Calculated properties

Q: What does r2SCAN give for Li15Sn4 [I-43d]?
A: The volume is 18.8 Å3/atom.

Task: estimate the r2SCAN result for the (0 0 1) surface of Ca2YSbO6 [P2_1/c].
Answer: specific surface energy 1.28 J m⁻²

Q: What does HSE06 give for rhombohedral C3S?
A: The computed bandgap is 4.82 eV.

Task: estimate the r²SCAN+rVV10 result for MoTeSe [Pnma].
Answer: net spin moment 0.00 μ_B/atom

Q: What does r2SCAN give for the molybdenum manganese boride MoMn2B4 [Immm]?
A: The volume is 8.5 Å3/atom.

Q: What does r2SCAN give for the (1 1 2) surface of intermetallic ScCoGa5 [P4/mmm] (spin-unpolarized)?
A: The specific surface energy is 1.24 J m⁻².

Q: What does r²SCAN+rVV10 give for intermetallic Nd2Ag2InSn [P3m1]?
A: The volume is 25.1 Å3/atom.

Task: estimate the r2SCAN result for intermetallic Sc3PtCu2 [P-3m1].
Answer: average energy of a set of vacancies 1.33 eV